{"formula": "C₁₄H₂₈CoN₂O₁₂", "sg": "P1̄, triclinic", "xc": "r²SCAN+U+rVV10 shifted to the HSE06 gap", "refractive index at long wavelengths": 1.68, "electronic permittivity": 2.83, "refractive index at 589 nm": 1.72, "birefringence at long wavelengths": 0.327, "birefringence at 589 nm": 0.388, "Abbe number": 19}
{"formula": "SrCoO₂Br", "sg": "Cmcm, orthorhombic", "xc": "r²SCAN+U", "distance to the next valence band of its spin [eV]": 0.29}